First-principles data

* AgLuS2 (I4_1md), at 6 GPa: PBEsol+D3(BJ) (remark: doubtful: the result may owe much to the strain of another method's geometry) electron effective mass m* 0.25 m0
* C8H7BrO2 (P-1), -1% biaxial strain in the (001) plane: HSE06+D3(BJ) electron effective mass m* 6.23 m0
* RbYbO2 (R-3m): DFT-r2SCAN electron effective mass m* 0.56 m0
* Nb2O5 (C2/m): rSCAN (remark: doubtful: a label or description may not fit the structure that was computed) electron effective mass m* 0.75 m0; vs measured: Nb2O5 (phase not stated): electron mass 3 m_e (density-of-states)
* ordered Ge0.125Si0.875 (Cm), +1.6% biaxial strain in the (010) plane: DFT-r2SCAN electron effective mass m* 0.27 m0
* TiZrRb4As4 (I222): DFT-r2SCAN electron effective mass m* 1.63 m0
* Al4P3Bi (I-42m): PBEsol+D3(BJ) electron effective mass m* 0.23 m0
* AgCuSbO3 (Pc), on the lattice of CuAgBiO3: DFT-PBEsol (remark: doubtful) electron effective mass m* 2.13 m0
* C2Cl2FNS (P2_12_12_1), +2.4% biaxial strain in the (001) plane: r2SCAN+D3(BJ) electron effective mass m* 2.75 m0
* Ba2AgSbO6 (I4/m), +2.4% uniaxial strain along [001]: DFT-r2SCAN (remark: doubtful) electron effective mass m* 2.08 m0
* Mg2Zn4Se4TeS (Cm): DFT-HSE06 electron effective mass m* 0.17 m0
* B4SbAsP2 (Pm), +4.5% shear strain between [010] and [001]: GLLB-SC electron effective mass m* 0.32 m0